formula & case & functional & remark & result \\
\hline
SiO$_2$(101) (α-cristobalite, single SiOH: 4.9 nm⁻²) & O atom (in C2H8HfInO3; bonded to H, Hf and In) of the adsorbed product of the step Hf-O-H* + InMe3 → Hf-O-InMe2* + CH4 (earlier: HfCl4 binds at O-H and loses Cl as HCl, then H2O replaces the grafted group's Cl with OH, releasing HCl (three times)), at a coverage of 0.61/nm² & PBEsol ΔSCF on r²SCAN+rVV10 geometries & its lab check passed, but had no case like this; the product may have lower forms & O 1s binding energy (referenced to the vacuum level of the adsorbate-free surface, calibrated to one measured line) 538.10 eV; XPS chemical shift of O 1s from the substrate component 0.16 eV \\
pristine (0001) facet of α-phase Al$_2$O$_3$ & surface O atom (bonded to 5 Al; 2.2 Å below the adsorbate-free surface's top heavy atom) beside the adsorbed product of the step Hf(NEtMe)4 → Hf(NEtMe)3* + NEtMe*, at a coverage of 0.73/nm² & PBEsol ΔSCF on r²SCAN+rVV10 geometries & its lab check passed, but had no case like this; the product may have lower forms & O 1s binding energy (referenced to the vacuum level of the adsorbate-free surface, calibrated to one measured line) 535.62 eV; XPS chemical shift of O 1s from the substrate component 0.15 eV \\
0.25 ML O(hcp)/Ru(0001)-(2×2) & surface O atom (bonded to 3 Ru, and to Si of the adsorbate; 0.4 Å above the adsorbate-free surface's top heavy atom) beside reacted SiMe3Cl (split into C3H9Si (on O) and Cl (on Ru)), at a coverage of 0.99/nm² & RPBE ΔSCF on r²SCAN+rVV10 geometries & its lab check passed, but had no case like this; other products may be lower & oxygen 1s electron binding energy below the Fermi level after calibration against a single experimental peak 530.67 eV \\
surface-hydroxylated m-HfO$_2$($\bar{1}$11) (2.3 OH_t and 2.3 OH_br per nm²) & surface O atom (bonded to 2 Hf, and to Ta of the adsorbate; 0.6 Å below the adsorbate-free surface's top heavy atom) beside intact adsorbed TaCl5, at a coverage of 0.76/nm² & PBEsol ΔSCF on r²SCAN+rVV10 geometries & its lab check passed, but had no case like this; a bond of the surface opens & O 1s binding energy (referenced to the vacuum level of the adsorbate-free surface, calibrated to one measured line) 535.96 eV; XPS chemical shift of O 1s from the substrate component 0.61 eV \\
clean a-InGaZnO$_4$ slab & surface O atom (bonded to H and 2 Ga; donating an H bond to O; 0.3 Å below the adsorbate-free surface's top heavy atom) beside reacted H2O2 (split into HO2 (on Zn) and H (on O)), at a coverage of 0.86/nm² & PBEsol ΔSCF on r²SCAN+rVV10 geometries & its lab check passed, but had no case like this; one small patch, and a learned potential made the glass; other products may be lower & O 1s binding energy (referenced to the vacuum level of the adsorbate-free surface, calibrated to one measured line) 538.37 eV; XPS chemical shift of O 1s from the substrate component 2.28 eV \\
(OH + H)/Si$_{0.5}$Ge$_{0.5}$(100) (Si–OH and Ge–H on each dimer, alternate sides of the row) & surface O atom (bonded to Si, and to Hf of the adsorbate; level with the adsorbate-free surface's top heavy atom) beside the adsorbed product of the step O-H* + HfCl4 → O-HfCl3* + HCl, at a coverage of 0.82/nm² & r²SCAN ΔSCF on r²SCAN+rVV10 geometries & its lab check passed, but had no case like this; one random arrangement of the alloy; the product may have lower forms & O 1s binding energy (referenced to the vacuum level of the adsorbate-free surface, calibrated to one measured line) 536.15 eV \\
bare NiAl(110) & O atom (bonded to H and C, and to Al of the surface) of intact adsorbed EtOH, coverage 1.08 per nm² & RPBE ΔSCF on r²SCAN+rVV10 geometries & its lab check passed, but had no case like this & oxygen 1s electron binding energy below the Fermi level after calibration against a single experimental peak 533.84 eV \\
hydroxylated tetragonal SrTiO3(001), SrO-ended, with 3.3 OH that bridge two Sr and 3.3 lattice OH per nm² & surface O atom (bonded to Ti and 4 Sr; 1.6 Å below the surface's top heavy atom; one of 4 alike) & PBEsol ΔSCF on r²SCAN+rVV10 geometries & its lab check passed, but had no case like this; the real surface's full reconstruction is left out; the surface is metastable, as it has a lower form & O 1s CEBE (vs. vacuum, calibrated to one measured line) 532.44 eV; XPS chemical shift of O 1s from the substrate component -0.27 eV \\
hydroxylated monoclinic ZrO2(-111), with 4.5 bridging OH per nm² & surface O atom (bonded to H and Zr, and to Ru of the adsorbate; 0.4 Å above the adsorbate-free surface's top heavy atom) beside intact adsorbed RuO4, coverage 0.75 per nm² & HSE06 ΔSCF on r²SCAN+rVV10 geometries & its lab check passed, but had no case like this; a bond of the surface opens & O 1s binding energy (referenced to the vacuum level of the adsorbate-free surface, calibrated to one measured line) 536.14 eV; XPS chemical shift of O 1s from the substrate component 1.51 eV \\
uncovered (110) face of molybdenum & O atom (in C5O5W; bonded to C, and to 2 Mo of the surface) of the adsorbed product of the step W(CO)6 → W(CO)5* + CO*, at a coverage of 0.89/nm² & r²SCAN ΔSCF on r²SCAN+rVV10 geometries & its lab check passed, but had no case like this; the product may have lower forms & oxygen 1s electron binding energy below the Fermi level after calibration against a single experimental peak 531.25 eV \\
hydroxylated bixbyite Y2O3(111), with 3.1 bridging OH per nm² & O atom (in ClMoO2; bonded to Mo, and to Y of the surface; one of 2 alike) of the adsorbed product of the step O-H* + MoO2Cl2 → O-MoO2Cl* + HCl, coverage 0.52 per nm² & PBEsol ΔSCF on r²SCAN+rVV10 geometries & its lab check passed, but had no case like this; the product may have lower forms; less sure, as electrons probably drifted into a level that the hole pulls down & O 1s binding energy (referenced to the vacuum level of the adsorbate-free surface, calibrated to one measured line) 535.79 eV; XPS chemical shift of O 1s from the substrate component 2.64 eV \\
uncovered (111) face of aluminum & O atom (bonded to H and C, and to Al of the surface; donating an H bond to O) of intact adsorbed acetylacetone (enol), at a coverage of 0.91/nm² & RPBE ΔSCF on r²SCAN+rVV10 geometries & its lab check passed, but had no case like this & oxygen 1s electron binding energy below the Fermi level after calibration against a single experimental peak 532.94 eV \\
TiN(001)/HfO$_2$(010)/TiN(001) heterostructure with HfO$_2$ in the monoclinic phase & O atom (bonded to 2 Hf at 1.96 to 2.00 Å and 1 Ti at 2.05 Å; 2.9 Å from the defect's centre; 2.0 Å into the monoclinic HfO2(010) from the electrode's outer plane) at O on N's site (in the electrode's outer plane) in a stack & LAK ΔSCF on r²SCAN geometries & atoms' shifts narrowly missed their lab check; one small model of the interface; the stack has a lower, rebuilt form; the oxide's binding energies are probably too high & O 1s CEBE (zero at E$_F$, scale calibrated to one measured line) 531.13 eV \\
hydroxylated wz-ZnO(0001) (5.6 μ-OH nm⁻²) & surface O atom (bonded to H and 2 Zn; accepting an H bond from O; 0.1 Å above the adsorbate-free surface's top heavy atom) beside the adsorbed product of the step O-H* + Zr(NMe2)4 → O-Zr(NMe2)3* + HNMe2, at a coverage of 0.92/nm² & r²SCAN ΔSCF on r²SCAN+rVV10 geometries & its lab check passed, but had no case like this; the slab has an unscreened polarization field; the slab's own field lowers the top's lines by roughly 0.2 eV against the substrate's; the product may have lower forms & O 1s binding energy (referenced to the vacuum level of the adsorbate-free surface, calibrated to one measured line) 534.65 eV; XPS chemical shift of O 1s from the substrate component 1.37 eV; initial-state component of the O 1s binding energy shift with respect to the substrate line 0.40 eV \\
clean β-Ga$_2$O$_3$(010) surface & surface O atom (bonded to 2 Ga, and to Hf of the adsorbate; 0.1 Å above the adsorbate-free surface's top heavy atom) beside the adsorbed product of the step HfCl4 → HfCl3* + Cl*, at a coverage of 0.73/nm² & PBEsol ΔSCF on r²SCAN+rVV10 geometries & its lab check passed, but had no case like this; the surface is metastable, as it has a lower form; the product may have lower forms & O 1s binding energy (referenced to the vacuum level of the adsorbate-free surface, calibrated to one measured line) 537.27 eV; XPS chemical shift of O 1s from the substrate component 0.85 eV \\
a-HfO$_2$ between two Ti$_3$AlC(001) contacts & O atom (bonded to 1 Al at 1.82 Å, 2 Ti at 1.99 to 2.23 Å and 1 Hf at 2.08 Å; 1.0 Å outside the electrode's outer plane) in a stack & r²SCAN ΔSCF & atoms' shifts narrowly missed their lab check; one small model of the interface; the stack's own moments are left out; the oxide's binding energies are probably too high & O 1s CEBE (zero at E$_F$, scale calibrated to one measured line) 531.08 eV \\
Si(100)-(2×1), with one OH and one H on each dimer, and every OH on the same side of the row & O atom (in CO2; bonded to C) of reacted CO2 (inserted into a surface Si-Si bond), coverage 0.85 per nm² & PBEsol ΔSCF on r²SCAN+rVV10 geometries & other products may be lower; less sure, as electrons probably drifted into a level that the hole pulls down & O 1s binding energy (referenced to the vacuum level of the adsorbate-free surface, calibrated to one measured line) 535.99 eV \\
TiN(111), with a full layer of O in the places of the next N, and H on one O in three & O atom (bonded to C, and to Ti of the surface; accepting an H bond from O) of intact adsorbed hexafluoroacetylacetone (enol), coverage 1.08 per nm² & r²SCAN ΔSCF on r²SCAN+rVV10 geometries & its lab check passed, but had no case like this; an idealized termination; a bond of the surface opens & oxygen 1s electron binding energy below the Fermi level after calibration against a single experimental peak 531.56 eV \\
hydroxylated rutile SnO2(110), with 4.7 terminal OH and 4.7 bridging OH per nm² & surface O atom (bonded to H and Sn; accepting an H bond from O; level with the surface's top heavy atom; one of 6 alike) & HSE06 ΔSCF on r²SCAN+rVV10 geometries & its lab check passed, but had no case like this & O 1s CEBE (vs. vacuum, calibrated to one measured line) 536.67 eV; XPS chemical shift of O 1s from the substrate component 0.64 eV \\